Computed values

Formula	Space group	System	Functional	Remark	Result
D03 Fe<sub>3</sub>Al	-	Cu-on-Al substitution (Cu<sub>Al</sub>), 1 out of 8	PBEsol+DMFT	-	largest long-lived d-shell local moment in the paramagnetic state 2.182 μB; max. d-shell μ<sub>inst</sub> 2.522 μB
MgCu<sub>5</sub>O<sub>8</sub>	I-4m2, no. 119	Ag-on-Cu substitution (Ag<sub>Cu</sub>) (4-fold site), 1 out of 10	PBEsol+DMFT	not the ground state	largest long-lived d-shell local moment in the paramagnetic state 0.584 μB; max. d-shell μ<sub>inst</sub> 1.054 μB
Y2OsNiGe4	Pm	-	PBEsol+DMFT	-	largest long-lived d-shell local moment in the paramagnetic state 0.038 μB; max. d-shell μ<sub>inst</sub> 0.983 μB; quasiparticle mass enhancement 1.039
Be6NiO8	Fm-3m	-	PBEsol+DMFT	-	largest long-lived d-shell local moment in the paramagnetic state 0.044 μB; max. d-shell μ<sub>inst</sub> 1.141 μB
CoAlGe	P4/nmm, no. 129	-	PBEsol+DMFT	-	largest long-lived d-shell local moment in the paramagnetic state 0.267 μB; max. d-shell μ<sub>inst</sub> 1.354 μB
Sr2GdRuO6	P21/c	neutral Sr-on-Ru antisite, 40-atom cell	PBEsol+DMFT	not the ground state	largest long-lived d-shell local moment in the paramagnetic state 2.241 μB; max. d-shell μ<sub>inst</sub> 2.584 μB
Ni2GeO4	Fd-3m	Bi substituting for Ni, 1 in 8	PBEsol+DMFT	-	largest long-lived d-shell local moment in the paramagnetic state 1.888 μB; max. d-shell μ<sub>inst</sub> 1.922 μB
Hf<sub>2</sub>Ir<sub>2</sub>CoNiGa<sub>2</sub>	P-4m2, no. 115	-	PBEsol+DMFT	-	largest long-lived d-shell local moment in the paramagnetic state 0.736 μB; max. d-shell μ<sub>inst</sub> 1.531 μB; quasiparticle mass enhancement 1.846
TiMn<sub>2</sub>Pt<sub>3</sub>	Cmmm, no. 65	(010) face, slab thickness = 5.9 Å	PBEsol+DMFT	not the ground state	largest long-lived d-shell local moment in the paramagnetic state 4.101 μB; max. d-shell μ<sub>inst</sub> 4.170 μB
Ru<sub>2</sub>FeAl	R-3m, no. 166	Mn-on-Fe substitution (Mn<sub>Fe</sub>), 1 out of 8	PBEsol+DMFT	-	largest long-lived d-shell local moment in the paramagnetic state 2.864 μB; max. d-shell μ<sub>inst</sub> 3.191 μB
trigonal Se	P3121	Mn substituting for Se, 3.7% Mn	PBEsol+DMFT	-	largest long-lived d-shell local moment in the paramagnetic state 3.777 μB; max. d-shell μ<sub>inst</sub> 3.946 μB
SrRuAlO<sub>6</sub>	P312, no. 149	(11-20) face, slab thickness = 5.0 Å	PBEsol+DMFT	-	largest long-lived d-shell local moment in the paramagnetic state 0.743 μB; max. d-shell μ<sub>inst</sub> 1.762 μB